{"formula": "H-terminated Ge(110) (one H per surface Ge atom)", "case": "etch step (*Ge)(*GeH)2GeH + H2O(g) + NH3(g) → (*Ge)(*GeH)2Ge(OH) + H2(g) + NH3(g) (H2O replacing H, with NH3 as the proton's relay), 1.36 nm² supercell", "xc": "HSE06-D3(BJ)//r2SCAN+rVV10 with a ωB97M-V cluster correction", "remark": "r2SCAN+rVV10 missed its lab check on barriers", "activation energy E_a with respect to the adsorbed reactant state [eV]": 1.83, "transition state energy E_TS referenced to the free reactants [eV]": 1.27, "reverse activation energy relative to the adsorbed products [eV]": 1.55}
{"formula": "hydroxylated monoclinic ZrO2(-111), with 4.5 bridging OH per nm²", "case": "reaction Hf(OtBu)4 → Hf(OtBu)3* + OtBu* (Hf(OtBu)4 = tetrakis(tert-butoxo)hafnium), 1.33 nm² cell", "xc": "rev-vdW-DF2//r2SCAN+rVV10", "remark": "r2SCAN+rVV10 missed its lab check on barriers; a lower path may exist; crowded by its periodic images; includes a rearrangement of the surface; the saddle may be that of another motion", "reaction barrier from the adsorbed state [eV]": 1.03}
{"formula": "vitreous Si2N2O", "case": "reaction Si-O + H2O → Si-OH + H-O of one molecule with one Si-O bond, avg. over 3 typical bond sites", "xc": "r2SCAN on r2SCAN+rVV10 geometries", "remark": "barely checked against measurements; a learned potential made the glass; probably about 0.2 eV too low, to judge by coupled cluster on molecules; at some sites the attacked bond doesn't fully break; at some sites it includes the molecule's move from another atom, where it may react more easily", "ΔE‡ relative to the molecule's lowest minimum beside the bond [eV]": 2.41}
{"formula": "OH-terminated α-cristobalite SiO2(101), 4.9 single SiOH/nm²", "case": "reaction O-Hf(C5H5)(NMe2)2* + NH3 → O-Hf(NH2)(NMe2)2* + CpH (co-reactant's ligand exchange; following O-H* + HfCp(NMe2)3 → O-Hf(C5H5)(NMe2)2* + HNMe2; the grafted Hf is bonded to one O of the surface), surface cell area 1.63 nm²", "xc": "ωB97M-V//r2SCAN+rVV10", "remark": "r2SCAN+rVV10 missed its lab check on barriers; a barrierless path may exist; a higher saddle may lie on the way", "energy barrier measured from the adsorbed state [eV]": 1.78, "relative energy of the transition state (zero = separated reactants) [eV]": 1.12, "reverse activation energy from the adsorbed products [eV]": 0.68, "overall energy barrier including desorption (largest rise from any state to a later one) [eV]": 1.78}
{"formula": "hydroxyl-terminated α-Al2O3(0001), 15.3 bridging OH per nm²", "case": "reaction O-MoCl4* + H2O → O-MoCl3(OH)* + HCl (co-reactant's ligand exchange; following O-H* + MoCl5 → O-MoCl4* + HCl; the grafted Mo is bonded to one O of the surface), surface cell area 1.37 nm²", "xc": "RPBE//r2SCAN+rVV10", "remark": "r2SCAN+rVV10 missed its lab check on barriers", "energy barrier measured from the adsorbed state [eV]": 0.64, "relative energy of the transition state (zero = separated reactants) [eV]": 0.35, "reverse activation energy from the adsorbed products [eV]": 0.29, "overall energy barrier including desorption (largest rise from any state to a later one) [eV]": 0.64}
{"formula": "H-passivated GaN(0001) (2×2) surface with N adatoms", "case": "reaction Al(CH3)3(g) + H* → Al(CH3)2* + CH4(g) (exchange with a surface group; the molecule's C atom bonds to the surface group's H atom, and the rest of the molecule stays on the surface) at a surface N adatom, surface cell area 1.05 nm²", "xc": "rev-vdW-DF2//r2SCAN+rVV10", "remark": "not checked against measurements; a lower path may exist", "energy barrier measured from the adsorbed state [eV]": 0.85, "relative energy of the transition state (zero = separated reactants) [eV]": 0.05, "reverse activation energy from the adsorbed products [eV]": 1.48, "overall energy barrier including desorption (largest rise from any state to a later one) [eV]": 0.85}
{"formula": "Si(001)-(2×1):H surface, apart from the reacting sites", "case": "reaction SiH3* → SiH* + H2(g) (elimination from an adsorbed fragment; the group's H leaves with one of its own H atoms) at the two atoms of one dimer (Si-SiH3 and Si-H), surface cell area 2.36 nm²", "xc": "rev-vdW-DF2//r2SCAN+rVV10", "remark": "not checked against measurements", "activation energy [eV]": 1.95, "reverse activation energy from the adsorbed products [eV]": 0.11, "overall energy barrier including desorption (largest rise from any state to a later one) [eV]": 2.02}
{"formula": "clean rutile TiO2(110) surface", "case": "etch step COF2(g) → COF (on 1 O) + F (on 1 Ti) (COF2 breaking its C-F bond), surface unit cell of 1.15 nm²", "xc": "ωB97M-V//r2SCAN+rVV10", "remark": "not checked against measurements; sensitive to the slab's thickness", "energy barrier from the adsorbed state [eV]": 0.92, "apparent activation barrier relative to the separated reactants [eV]": 0.18, "activation energy of the reverse reaction [eV]": 2.08, "E_a,overall (largest rise from any state to a later one) [eV]": 0.92}
{"formula": "amorphous Ta2O5 film surface with an areal OH density of 4.7/nm²", "case": "reaction O-H* + MoF6 → O-MoF5* + HF, 1.27 nm² surface unit cell", "xc": "r2SCAN+rVV10", "remark": "this method missed its lab check on barriers; a lower path may exist; a proton moves first, over the path's highest saddle; includes a surface proton's move; one patch of a glass that a learned potential made; other bonds change too; the slab has a lower form", "reaction barrier from the adsorbed state [eV]": 0.10}
{"formula": "amorphous HfO2 film surface with an areal OH density of 6.7/nm²", "case": "reaction SiMe3(NMe2) → SiMe3* + NMe2* (with further changes of bonds; SiMe3(NMe2) = (dimethylamino)trimethylsilane), 1.19 nm² surface unit cell", "xc": "HSE06-D3(BJ)//r2SCAN+rVV10", "remark": "r2SCAN+rVV10 missed its lab check on barriers; one patch of a glass that a learned potential made", "reaction barrier from the adsorbed state [eV]": 1.55, "ΔE_TS (vs. separated reactants) [eV]": 0.28}
{"formula": "non-crystalline Si3N4 with surface concentrations [NH2] = 4.3 nm⁻² and [NH] = 4.3 nm⁻²", "case": "etch step (*N)3Si(NH2) + HF(g) → (*N)2SiF(NH2) + *NH (HF breaking the Si-N back bond, with a neighbouring group of the surface as the proton's relay), initial coordination shell of the reacting Si: 4 N at 1.73, 1.73, 1.79 and 1.79 Å, scissile bond 1.79 Å, supercell area 1.16 nm²", "xc": "RPBE//r2SCAN+rVV10", "remark": "r2SCAN+rVV10 missed its lab check on barriers; a higher saddle may lie on the way; its edge-sharing tetrahedra may be unusually reactive; one patch of a glass that a learned potential made; one site of one small amorphous model; the surface is metastable, as it has a lower form", "activation energy E_a with respect to the adsorbed reactant state [eV]": 1.55, "transition state energy E_TS referenced to the free reactants [eV]": 0.91, "reverse barrier height [eV]": 2.57}
{"formula": "Ir(111) clean surface", "case": "reaction Ta(NMe2)5 → Ta(NMe2)4* + NMe2* (dissociative adsorption), surface cell area 1.02 nm²", "xc": "rev-vdW-DF2//r2SCAN+rVV10", "remark": "r2SCAN+rVV10 missed its lab check on barriers; crowded by its periodic images", "energy barrier measured from the adsorbed state [eV]": 0.03, "relative energy of the transition state (zero = separated reactants) [eV]": -1.33, "activation energy of the reverse reaction [eV]": 0.72, "E_a,overall (largest energy increase from any state to a later one) [eV]": 0.03}
{"formula": "H-covered Si(001)-2×1, with one As atom just under the site", "case": "reaction H* + H* → H2(g) (recombinative desorption) at the two atoms of one dimer (Si-H and Si-H), 2.36 nm² cell", "xc": "rev-vdW-DF2//r2SCAN+rVV10", "remark": "r2SCAN+rVV10 missed its lab check on barriers", "activation energy [eV]": 2.13}
{"formula": "clean TiN(100)", "case": "reaction MoF6 → MoF5* + F*, 1.16 nm² surface unit cell", "xc": "rev-vdW-DF2//r2SCAN+rVV10", "remark": "r2SCAN+rVV10 missed its lab check on barriers; a structure isn't fully relaxed; the path was followed in a higher electronic state", "reaction barrier from the adsorbed state [eV]": 0.43, "ΔE_TS (vs. separated reactants) [eV]": -3.62}
{"formula": "CuCl(110)", "case": "ligand transfer Cl* + CF3COOH → CF3COO* + HCl, which hands CF3COO to a top Cu atom (originally bonded to 3 Cl), 1.60 nm² cell", "xc": "ωB97M-V//r2SCAN+rVV10", "remark": "r2SCAN+rVV10 missed its lab check on barriers; no saddle was found; the ligand ends on another atom; the whole slab distorted, so it may not be the real surface", "energy barrier from the adsorbed state [eV]": 1.50}
{"formula": "clean GaP(110)", "case": "reaction AsH3(g) → AsH2* + H* (dissociative adsorption; AsH2 goes to the Ga atom and H to the P atom) at two bonded surface atoms (bare Ga and bare P), 1.25 nm² cell", "xc": "HSE06-D3(BJ)//r2SCAN+rVV10", "remark": "r2SCAN+rVV10 missed its lab check on barriers", "reaction barrier with respect to the adsorbed initial state [eV]": 1.15, "transition state energy E_TS referenced to the non-interacting reactants [eV]": 0.26, "activation barrier for the reverse reaction [eV]": 1.44}